When Fm-3m KF(100) on P4/mbm RbAlF4(111), fit 2 is calculated with r²SCAN+rVV10, the work of separation is 0.392 J/m², the shortest distance across the interface is 2.51 Å and the interface dipole (ID) is -0.804 eV. We ran r²SCAN+rVV10 on cubic calcium oxide (100) deposited on cubic barium telluride (100), lattice match 2 and found that its work of separation is 0.421 J/m², its shortest distance across the interface is 2.86 Å and its interface dipole (ID) is -0.779 eV. We ran r²SCAN+rVV10 on cubic sodium bromide (100) deposited on orthorhombic cesium lead bromide (010) and found that its work of separation is 0.369 J/m², its shortest distance across the interface is 3.00 Å and its interface dipole (ID) is -0.489 eV. When 1T'-MoTe2(001) deposited on tin selenide (100) [Pnma] is calculated with r²SCAN+rVV10 (remark: this method failed a lab check: work of separation), the work of separation is 0.378 J/m². We ran r²SCAN+rVV10 on rock-salt magnesium oxide (100) deposited on hexagonal InGaO3(11-20) and found that its work of separation is 1.07 J/m², its shortest distance across the interface is 2.19 Å and its interface dipole (ID) is -0.699 eV. When hexagonal zirconium(0001) deposited on cubic boron arsenide (111)B, lattice match 2 is calculated with r²SCAN+rVV10 (remark: this method failed a lab check: work of separation), the work of separation is 3.50 J/m². When rhombohedral alumina(0001) deposited on rhombohedral lithium cobalt oxide (0001) is calculated with r²SCAN+rVV10, the work of separation is 2.35 J/m², the shortest distance across the interface is 1.94 Å and the interface dipole (ID) is 3.79 eV. When cubic yttrium hexaboride (110) deposited on rock-salt magnesium oxide (100) is calculated with r²SCAN+rVV10 (remark: this method failed a lab check: work of separation), the work of separation is 1.37 J/m². When cubic vanadium nitride (100) deposited on tetragonal TiAlN2(001) [rock salt (100)] is calculated with r²SCAN+rVV10, the work of separation is 3.84 J/m², the shortest distance across the interface is 2.02 Å and the CPD is 2.13 eV. We ran r²SCAN+rVV10 on cubic ruthenium monosilicide (100) deposited on pyrite-type ruthenium ditelluride (100) and found that its work of separation is 2.02 J/m², its shortest distance across the interface is 2.49 Å and its interface dipole (ID) is 0.0993 eV. We ran r²SCAN+rVV10 on tetragonal Ti5Te4(110) deposited on hexagonal boron nitride (0001), lattice match 2 (remark: this method failed a lab check: work of separation) and found that its work of separation is 0.317 J/m². When cubic strontium selenide (100) deposited on tetragonal lead titanate (100) is calculated with r²SCAN+rVV10, the work of separation is 0.705 J/m², the shortest distance across the interface is 2.61 Å and the interface dipole (ID) is 0.00120 eV. We ran r²SCAN+rVV10 on tetragonal Sr4As2O(001) deposited on cubic gallium arsenide (100) and found that its work of separation is 1.03 J/m², its shortest distance across the interface is 2.43 Å and its interface dipole (ID) is -1.61 eV. We ran r²SCAN+rVV10 on tantalum nitride (10-10) [P-6m2] deposited on monoclinic zirconia(11-1), lattice match 2 (remark: this method failed a lab check: work of separation) and found that its work of separation is 1.30 J/m². When fcc copper(100) deposited on tetragonal tungsten trioxide (001) is calculated with r²SCAN+rVV10 (remark: this method failed a lab check: work of separation), the work of separation is 0.972 J/m². We ran r²SCAN+rVV10 on fcc platinum(110) deposited on perovskite yttrium scandate (100) (remark: this method failed a lab check: work of separation) and found that its work of separation is 1.94 J/m². We ran r²SCAN+rVV10 on orthorhombic calcium titanate (010) deposited on titanium dioxide (101) [I41/amd], lattice match 3 and found that its work of separation is 1.21 J/m², its shortest distance across the interface is 1.75 Å and its interface dipole (ID) is -2.06 eV. We ran r²SCAN+rVV10 on P63mc AlN(10-10) on F-43m BN(111)B, fit 3 and found that its work of separation is 3.37 J/m², its shortest distance across the interface is 1.42 Å and its interface dipole (ID) is -1.49 eV. When Fm-3m Pt(100) on Fm-3m MgO(100) is calculated with r²SCAN+rVV10 (remark: this method failed a lab check: work of separation), the work of separation is 1.09 J/m². When fcc platinum(111) deposited on monoclinic indium tantalate (110) is calculated with r²SCAN+rVV10 (remark: this method failed a lab check: work of separation), the work of separation is 1.40 J/m². We ran r²SCAN+rVV10 on hexagonal titanium(10-11) deposited on cubic cadmium sulfide (110) (remark: this method failed a lab check: work of separation) and found that its work of separation is 2.69 J/m². When fcc platinum(110) deposited on cubic V3Ge(110) is calculated with r²SCAN+rVV10, the work of separation is 7.18 J/m², the shortest distance across the interface is 2.39 Å and the CPD is 1.66 eV. We ran r²SCAN+rVV10 on a rhenium(0001)/MoN-terminated molybdenum mononitride (11−20) (δ-MoN structure) stack and found that its work of separation is 4.38 J/m², its W_adh (upper limit 2 × metal surface energy) is 4.38 J/m², its contact angle (CA) is 68.6 degrees and its equilibrium interfacial distance d_0 is 1.99 Å. We ran r²SCAN+rVV10 on CsCl-type PrCd(100) deposited on cubic sodium chloride (100) (remark: this method failed a lab check: work of separation) and found that its work of separation is 0.765 J/m².